First-principles data

CoPdP (P4/nmm)
functional: r2SCAN meta-GGA
energy difference (half-Heusler minus reference structure): 189 meV/atom

MgFeCrO4 (Imma)
functional: r2SCAN+U+rVV10
E_f: -2.3 eV/atom

V2Si4O11 (P-1)
functional: r2SCAN+U
volume: 12 A^3/atom

Fe7Co2 (P-3m1)
functional: r2SCAN meta-GGA
E_f: -0.1 eV/atom

Hf2Be3 (Cmcm)
functional: r2SCAN meta-GGA
volume: 14 A^3/atom

hexagonal Mn5Si3 (P63/mcm)
functional: PBEsol+DMFT at 600 K with a fixed double counting
magnetic-ion contribution to the states at the poorer edge of the DMFT gap (0 if there is no gap or a wide band sets it): 0.00 %
DMFT lasting moment m averaged over the Mn sites: 2.06 Bohr magnetons

V3AsN (Cmcm)
functional: PBEsol+DMFT at 600 K with a fixed double counting, paramagnetic
energy gap from paramagnetic DMFT: 0.0 eV
DFT+DMFT mass enhancement factor: 1.35
γ per formula unit (DMFT): 15.0 mJ/(mol K²)
largest unscreened (instantaneous) local moment along one axis within DMFT: 1.87 Bohr magnetons
largest long-lived local moment of the paramagnet along a single axis from dynamical mean-field theory: 0.30 Bohr magnetons
lab value: band gap 0 eV (filled Re3B type, a metal, no gap)

Hf3Cu4 (I4/mmm)
functional: r2SCAN meta-GGA
remark: the magnetic order is undecided
net spin moment: 0.0 μB/atom

BaCdPF (P4/nmm), light: 620, lifetime: 1, gap: HSE06, bands: semilocal
functional: a photovoltaic cell's simulation (drift-diffusion, with HSE06's gap and AMSET on r2SCAN's bands)
laser power converter efficiency at a wavelength of 620 nm: 3.6 %
open-circuit voltage (V_OC) at a laser wavelength of 620 nm: 1.19 V
short-circuit current per unit incident power under 620 nm laser illumination: 72 mA/W
FF (laser, λ = 620 nm): 43 %

CuGaSeS (I212121), (102) surface
functional: r2SCAN meta-GGA
specific surface energy: 0.5 J m-2

TaVC (P3m1)
functional: r2SCAN meta-GGA
net spin moment: 0.0 μB/atom

zincblende beryllium polonide
functional: r2SCAN+rVV10
compression modulus: 52 GPa

AgTe5 (Cmcm)
functional: r2SCAN meta-GGA
density ρ: 6.89 g/cm3
E_compound − E_competing phases: 37 meV/atom
atomisation energy per atom: 2.35 eV/atom
total density of states (TDOS) at E_F: 0.52 per eV per atom

24R-SiC (R3m)
functional: r2SCAN meta-GGA
density ρ: 3.22 g/cm3
E_compound − E_competing phases: -300 meV/atom
atomisation energy per atom: 6.44 eV/atom
lab value: SiC (carborundum): density 3.17 g/cm³; SiC (phase not stated): cohesive energy 283 kcal/mol, or 6.14 eV per atom (heat of vaporization)

Fe11Ga13O32 (P-1)
functional: r2SCAN+U
E_f: -1.9 eV/atom

LiAg4F5 (I4)
functional: r2SCAN+rVV10
G: 18 GPa
E-modulus: 49 GPa